## CaMg8Zn3Te12 (space group P1)
r2SCAN+rVV10 results
density: 4.14 g/cc
energy relative to competing phases: 51 meV/atom
cohesive energy: 3.09 eV atom⁻¹

## Rb2NaSbCl6 (space group Fm-3m)
r2SCAN+rVV10 results
density: 2.97 g/cc
energy relative to competing phases: 28 meV/atom
cohesive energy: 3.13 eV atom⁻¹

## V2Mo2O11 (space group P2_1/m)
r2SCAN+U results
density: 3.95 g/cc
energy relative to competing phases: 57 meV/atom

## rock-salt ScS
r²SCAN results
density: 3.62 g/cc
energy relative to competing phases: 16 meV/atom
cohesive energy: 5.60 eV atom⁻¹
Fermi-level density of states: 0.51 per eV per atom
lab value: density 3.59 g/cm³ (pycnometry)

## Sr2SiS4 (space group P2_1/m)
r²SCAN results
density: 3.19 g/cc
energy relative to competing phases: -61 meV/atom
cohesive energy: 4.69 eV atom⁻¹
lab value: density 3.23 g/cm³ (monoclinic, X-ray density)

## ZnAlAsS (space group Pmn2_1)
r2SCAN+rVV10 results
density: 3.95 g/cc
energy relative to competing phases: 0 meV/atom
cohesive energy: 3.68 eV atom⁻¹

## TlAs (space group C2/m)
r2SCAN+rVV10 results
density: 8.52 g/cc
energy relative to competing phases: 21 meV/atom
cohesive energy: 2.71 eV atom⁻¹
Fermi-level density of states: 0.28 per eV per atom

## Ag2ZrTe3 (space group C2/m)
r2SCAN+rVV10 results
density: 6.87 g/cc
energy relative to competing phases: 7 meV/atom
cohesive energy: 3.87 eV atom⁻¹

## Ba3Te2O9 (space group P6_3/mmc)
r²SCAN results
density: 6.28 g/cc
energy relative to competing phases: -13 meV/atom
cohesive energy: 4.74 eV atom⁻¹

## YAlTeO6 (space group P312)
r²SCAN results
density: 5.28 g/cc
energy relative to competing phases: -11 meV/atom
cohesive energy: 5.60 eV atom⁻¹

## Ti5Zn2Al (space group P4/mmm)
r²SCAN results
density: 5.10 g/cc
energy relative to competing phases: 31 meV/atom
cohesive energy: 3.98 eV atom⁻¹
Fermi-level density of states: 0.55 per eV per atom

## As2TeSe6 (space group C2/m)
r2SCAN+rVV10 results
density: 5.71 g/cc
energy relative to competing phases: 80 meV/atom
cohesive energy: 2.76 eV atom⁻¹
Fermi-level density of states: 0.43 per eV per atom

## ordered GeSe0.5S0.5 (space group P2_1/m)
r2SCAN+D4 results
density: 4.71 g/cc
energy relative to competing phases: 23 meV/atom

## AgCu2AsS4 (space group I-42m)
r²SCAN results
density: 4.68 g/cc
energy relative to competing phases: 21 meV/atom
cohesive energy: 3.41 eV atom⁻¹

## ordered CaMg0.5Zn0.5 (space group Fm-3m)
r²SCAN results
density: 2.56 g/cc
energy relative to competing phases: 66 meV/atom
cohesive energy: 1.95 eV atom⁻¹
Fermi-level density of states: 0.72 per eV per atom

## GdV3O9 (space group C2/c)
r2SCAN+rVV10 results
density: 3.19 g/cc
energy relative to competing phases: 77 meV/atom
cohesive energy: 6.23 eV atom⁻¹

## YZr3N4 (space group Pm-3m)
PBEsol results
density: 7.06 g/cc
energy relative to competing phases: 43 meV/atom
Fermi-level density of states: 0.28 per eV per atom

## HfZr16Si7 (space group I422)
r²SCAN results
density: 6.39 g/cc
energy relative to competing phases: 63 meV/atom
cohesive energy: 6.08 eV atom⁻¹
Fermi-level density of states: 0.77 per eV per atom

## Ag2HgSiSe2S2 (space group C2)
r²SCAN results
density: 5.80 g/cc
energy relative to competing phases: 37 meV/atom
cohesive energy: 3.09 eV atom⁻¹

## cuprite Cu2O
r2SCAN+U results
density: 6.12 g/cc
energy relative to competing phases: -25 meV/atom
lab value: density 6 g/cm³ (cubic)

## CaMg28ZnCr2O32 (space group Fmmm)
HSE06 results
density: 3.81 g/cc
energy relative to competing phases: 62 meV/atom

## HgAs (space group P-3m1)
optB86b-vdW results
density: 8.31 g/cc

## Ba2ZnGe2S7 (space group P-42_1m)
r2SCAN+rVV10 results
density: 3.67 g/cc
energy relative to competing phases: 22 meV/atom
cohesive energy: 4.25 eV atom⁻¹

## Mg16B144AsN15 (space group R3m), no spin
r²SCAN results
density: 2.64 g/cc
cohesive energy: 6.05 eV atom⁻¹